gallium aluminum nitride Ga₂AlN₃ [P3m1], 12 GPa
functional: PBEsol
lattice constant a: 3.102 Å
lattice constant c: 15.08 Å
density: 5.511 g/cm³
mean distance to the nearest neighbour: 1.885 Å
shortest distance from Al to its first shell of neighbours: 1.862 Å
longest distance from Al to its first shell of neighbours: 1.879 Å

CoAg2Cu5 [P3m1], -0.75% uniaxial strain along [1-100]
functional: PBE
density of states within about 0.2 eV of the Fermi level: 0.490 states/eV per atom
spin polarisation near the Fermi level: -36.75 %
largest spin moment on one atom: 1.729 μB
energy relative to the unstrained cell: 0.334 meV/atom
uniaxial stress, positive in tension: -0.995 GPa

Ag-Cu-Sn compound Ag₂CuSn [P3m1]
functional: PET-OMat-S (machine-learned potential)
bulk modulus: 75 GPa

ordered Mg₀.₇₅Zn₀.₂₅O [P4/mmm], 20 GPa
functional: LDA
mean electronic relative permittivity: 3.557